crystal & functional & remark & surface-diffusion hop rate per path, lowest-barrier direction, 25 °C [s⁻¹] & surface-diffusion hop rate per path, lowest-barrier direction, 100 °C [s⁻¹] & surface-diffusion hop rate per path, lowest-barrier direction, 250 °C [s⁻¹] & surface-diffusion hop rate per path, lowest-barrier direction, 400 °C [s⁻¹] \\
\hline
a single W adatom on Cu(100) with Si in a quarter of its top layer & transition-state theory on PBEsol with r²SCAN+rVV10's prefactor & not checked against measurements; the adatom is metastable, as it's lower once it enters or rearranges the surface; functionals disagree on its spin; the added element's arrangement is assumed & 2.7e-11 & 1.2e-06 & 0.25 & 220 \\
a single Co adatom on one layer of pseudomorphic Ni on Ru(0001) & transition-state theory on PBEsol & not checked against measurements; it's partly embedded in the top layer; the added element's arrangement is assumed & 2.4e+06 & 4.4e+07 & 1.2e+09 & 7.8e+09 \\